Q: What does r2SCANh give for fluorite UO₂?
A: The calculated lowest direct bandgap is 1.79 eV.
In experiments on UO2 (Fm-3m), the optical gap is 2.0 eV (fluorite, approximate value).